Computed values

a vacant O site with 2 N occupying 2 adjacent O sites, near the amorphous HfO2/amorphous In3GaZn2O8 interface (d_int = 0.1 Å (in a-HfO2, from interface #1)) was studied in HISS (remark: one site in one model; shallow levels aren't counted; the defect moves or rebonds away from this site; includes a wider rearrangement of the stack), where its stable charge with the Fermi level at the VBM of amorphous In3GaZn2O8 equals 4 e and its stable charge with the Fermi level at the CBM of amorphous In3GaZn2O8 equals 0.00 e.

Within HSE06, a-Al2O3/a-In3GaZn2O8 interface with a nearby indium vacancy (d_int = 2.3 Å (in a-In3GaZn2O8, from interface #1)) (remark: one site in one model; shallow levels aren't counted; the defect moves or rebonds away from this site; includes a wider rearrangement of the stack) is found to have a stable charge with the Fermi level at the VBM of amorphous In3GaZn2O8 of 2 e and a stable charge with the Fermi level at the CBM of amorphous In3GaZn2O8 of -3 e.